compound; functional; film–substrate separation [Å]
CoAl (110) on a HfC (110) substrate; r2SCAN+rVV10; 1.97
Au (001) on a LaScO3 (100) substrate; r2SCAN+rVV10; 2.07